crystal  symmetry  functional  mixing enthalpy with respect to P2/m TaNbO5 and P2/m TaVO5 [meV/atom]
VNbTa2O10  No. 6  revPBE  1.332